DFT results

We ran PBEsol on VCrW6 (Pmmm) (1 + 1 superlattice) and found that its D(E) averaged from about 0.4 eV below to about 0.4 eV above E$_F$ is 0.498 states/eV per atom.